Calculated properties

## single Cl atom inserted into amorphous W4N, no ZPVE, mean of per-cell values
PBEsol on rescaled r2SCAN geometries results
remark: not checked against measurements; an unconverged hop may be higher; for H in metallic glasses such barriers are mostly above the measured ones; a learned potential made the glass
activation energy of permeation (per atom, from Cl2 gas): 3.59 eV

## one Si guest atom on free-standing monolayer h-BN with a double vacancy (two neighbouring atoms removed), sitting at the deepest site available to it
r2SCAN+rVV10 results
remark: bonds of the sheet break open
calculated gap between the filled and empty levels at Γ (in a periodic sheet of 70 atoms): 2.61 eV

## 4H-SiC(0001)/Al2O3 interface structure, O atom (bonded to 4 Al at 1.87 to 2.20 Å; 4.7 Å from the defect's centre; 4.0 Å into the amorphous Al2O3 from the interface at the C face (000-1) of 4H-SiC) at an O vacancy (charge +2; 1.8 Å into the amorphous Al2O3 from the interface at the C face (000-1) of 4H-SiC) in a stack
r2SCAN ΔSCF on HSE06 geometries results
remark: atoms' shifts narrowly missed their lab check; one small model of the interface; includes a wider rearrangement of the stack; atoms move off their sites
core-level O 1s binding-energy shift (relative to the same atom without the defect): 1.80 eV

## a-InGaZnO4 at a low density of 5.24 g/cm³, O atom (bonded to 2 Ga and 1 Zn; 2.79 Å from the defect) at an O vacancy with one H 2.5 Å away (charge -1; as H on metal; the missing O was bonded to 1 In and 2 Zn; the metals nearest to the vacant site are Zn at 1.2 Å, In at 1.9 Å, Zn at 2.8 Å, Ga at 3.1 Å and Ga at 3.4 Å)
HSE06 on r2SCAN geometries results
remark: such values missed their lab check; a learned potential made the glass; metals trap two of the electrons, and in HSE06 such forms are almost never as stable as charge +1; the sign means little, as η is near 1
quadrupole coupling C_Q of ¹⁷O: 3.84 MHz

## Mg impurity at a Σ19 [1-10](331) symmetric tilt GB in fcc Al, A = 0.87 nm² per solute
DFT (PBEsol) results
remark: only its sign in r2SCAN was checked against measurements
Rice-Wang change in the work of separation per solute atom (negative if embrittling) (solute at its most stable site on either fracture surface): -0.27 eV

## rutile GeO2 in P4_2/mnm, Al_Ge-Si_Ge pair, charge 0, spin 1/2, about Cs symmetry, nucleus: Si with 6 O at 1.75 to 1.94 Å, part of the defect, 1.94 Å from the atom with the most spin
r2SCAN on HSE06 geometries results
net spin on the atom (in its Voronoi cell): -0.010 electrons

## CoAl in Pm-3m, sheared along [001] on (110), cell otherwise free to relax
RPBE results
true shear stress (at 1.4% shear strain): 1.90 GPa
true shear stress (at 3.5% shear strain): 4.69 GPa
true shear stress (at 7% shear strain): 9.04 GPa
true shear stress (at 10.5% shear strain): 12.8 GPa
true shear stress (at 14% shear strain): 15.9 GPa
true shear stress (at 17.5% shear strain): 18.0 GPa

## gas-phase ligand transfer Sb(N(CH3)2)3 + Al(CH3)3 -> Sb(N(CH3)2)2(CH3) + Al(N(CH3)2)(CH3)2
PW6B95-D3(BJ)//ωB97X-D3(BJ) results
remark: not checked against measurements
activation enthalpy at 298 K (from separated reactants, singlet path): -25.1 kJ/mol

## beta-Si3N4, vanadium dopant on a Si site, charge -2, spin 3/2, about Cs symmetry, nucleus: Si with 4 N at 1.64 to 1.77 Å, 2.98 Å from the atom with the most spin
r2SCAN on HSE06 geometries results
remark: the isotropic part lacks core polarization
isotropic ²⁹Si hyperfine coupling a: -8.64 MHz
axial ²⁹Si hyperfine coupling b (A∥ = a + 2b): -0.46 MHz

## protolytic elimination of HF from WO(OH)2F2 + H2O to form WO(OH)3F in the gas phase
transition-state theory with Eckart tunneling on ωB97M-V//ωB97X-D3(BJ) results
remark: this method missed its lab check on rates
log10 of the reaction probability per collision (100 °C, high-pressure limit): -5.7
log10 of the reaction probability per collision (200 °C, high-pressure limit): -5.6
log10 of the reaction probability per collision (300 °C, high-pressure limit): -5.5
log10 of the reaction probability per collision (400 °C, high-pressure limit): -5.4

## O diffusion along the Σ5 (210)[001] symmetric tilt grain boundary in bcc Nb
DFT (PBEsol) results
remark: the same calculation in r2SCAN missed its lab check
migration barrier of the interstitial O (along [001]): 1.07 eV
migration barrier of the interstitial O (along [1-20]): 1.58 eV

## P21/c HfO2 with 3.12% of the cations replaced by Ca and 3.12% by Mo, fully relaxed, single Hf30CaMoO64 SQS
DFT-LDA results
remark: not checked against measurements
energy relative to the polar Pca21 phase: -44.1 meV per formula unit

## α-In2Se3-type Ga2S2Se QL, atomic order S-Ga-S-Ga-Se (bottom first), polar form taken as the one with the 4-coordinated metal below, here a different polar stacking, AbBaC, at that form's lattice constant
r2SCAN+rVV10 results
remark: not checked against measurements
energy relative to the polar form: 7.90 meV per 5-atom cell

## 2×1-reconstructed Ge(001), otherwise H-terminated, reaction PCl3(g) → PCl2* + Cl* (dissociative adsorption) at the two atoms of one dimer (bare Ge and bare Ge), 2.56 nm² surface cell
HSE06-D3(BJ)//r2SCAN+rVV10 with a ωB97M-V cluster correction results
remark: r2SCAN+rVV10 missed its lab check on barriers; a higher saddle may lie on the way
activation barrier (from the adsorbed state): 0.85 eV
transition-state energy (relative to the separated reactants): -0.04 eV
reverse barrier: 2.44 eV
overall barrier (largest rise from any state to a later one): 0.85 eV

## gaseous PdH(hfac), name: (hexafluoroacetylacetonato)hydridopalladium
binary-encounter-Bethe (BEB) theory on Hartree-Fock orbitals with an ωB97M-V threshold results
remark: not checked against measurements
total electron-impact ionization cross section at 70 eV: 18.6 Å²
total electron-impact ionization cross section at 100 eV: 19.8 Å²
total electron-impact ionization cross section at 200 eV: 18.0 Å²
total electron-impact ionization cross section at 500 eV: 11.8 Å²
total electron-impact ionization cross section at 1000 eV: 7.47 Å²

## gaseous acetone, O atom (bonded to C), isolated molecule
all-electron r2SCAN ΔSCF on r2SCAN+rVV10 geometries results
core-level O 1s binding-energy shift (relative to O bonded to 2 H in gaseous H2O): -2.12 eV